When ThCdSe$_{3}$(021) surface (#63) is calculated with r²SCAN+rVV10, the surface energy σ is 0.7 J/m².